Computed values

formula; symmetry; system; functional; remark; result
C49 HfSi2; Cmcm; -; r²SCAN; -; DOS within ~0.2 eV of EF 0.202 states/eV per atom
Ge2 Hf1 Ti1; #38; (0 1 0) surface, film 7.6 angstroms in thickness; vdW-DF2; -; DOS within ~0.2 eV of EF 0.766 states/eV per atom
rocksalt NbC; -; (0 0 1) surface, film 17.9 angstroms in thickness; DFT-LDA; -; DOS within ~0.2 eV of EF 0.399 states/eV per atom
tetragonal WSi₂; #139; (1 0 0) surface, film 8.1 angstroms in thickness; WC; -; DOS within ~0.2 eV of EF 0.584 states/eV per atom
Co1 Mn1; #166; (101̄0) surface, film 5.6 angstroms in thickness; GGA-PBE; doubtful; DOS within ~0.2 eV of EF 1.999 states/eV per atom
orthorhombic MnCoSi; #62; (0 1 0) surface, film 7.2 angstroms in thickness; DFT-LDA; -; "DOS within ~0.2 eV of EF 0.768 states/eV per atom; spin polarization P close to the Fermi level -30.14 %; maximum site-projected spin moment 3.390 μB"
Co2 Pd1; #164; (112̄0) surface, film 6.6 angstroms in thickness; DFT-LDA; -; "DOS within ~0.2 eV of EF 1.144 states/eV per atom; spin polarization P close to the Fermi level -64.46 %; maximum site-projected spin moment 1.918 μB"
WMoSi4; C2/m; (100) surface, 12.2 Å film; GGA-PBE; -; DOS within ~0.2 eV of EF 0.459 states/eV per atom